Q: What does r²SCAN+rVV10 give for CaZrBi2 [R-3m]?
A: The C_abs/V of a small sphere in water (400–700 nm) is 13 μm²/μm³ and the C_abs/V of a small sphere in water (700–1350 nm) is 6.8 μm²/μm³.